Computed values

With r2SCAN, we obtain for the BaSi/AlN (0001̄) contact an energy per unit interface area of 1.67 J/m^2. With r2SCAN, we obtain for As_Ge or As_Si at the Si₀.₅Ge₀.₅/Si(001) interface (1.69×10¹⁴ atoms/cm²) (remark: the alloy is an ordered stand-in) an energy on the substitutional site in the interior of Si relative to the main interface site of -0.01 eV, an energy at the substitutional site in the sixth Si atomic layer relative to the main interface site of 0.00 eV, a solute energy relative to the main interface site (Si site, third atomic layer on the Si side) of 0.00 eV, an energy difference ΔE (substitutional site in the 2nd Si atomic plane minus main interfacial site) of 0.03 eV, a ΔE vs. main interface site (Si site, atomic layer 1 of Si) of 0.05 eV and an energy with respect to the main interfacial site when replacing germanium in the first atomic layer of Si₀.₅Ge₀.₅ of 0.05 eV.